am-InGaZnO4 with a surface OH concentration of 6.9 per nm², O atom (in HMoO3; bonded to H and Mo; accepting an H bond from O, donating an H bond to O) of the adsorbed product of the step O-MoO2Cl* + H2O → O-MoO2(OH)* + HCl (earlier: MoO2Cl2 binds at O-H and loses Cl as HCl), adsorbed at an areal density of 0.86/nm²
functional: r²SCAN ΔSCF on r²SCAN+rVV10 geometries
remark: its lab check passed, but had no case like this; one small patch, and a learned potential made the glass; the surface is metastable, as it has a lower form; the product may have lower forms
O 1s core-electron binding energy (CEBE) from the adsorbate-free substrate's vacuum level on a scale anchored to one measured line: 536.47 eV
O 1s relative binding energy (substrate line set to zero): 1.92 eV
O 1s initial-state shift vs. the substrate line: 1.20 eV
final-state term of ΔE_B(O 1s) relative to the substrate peak: 0.72 eV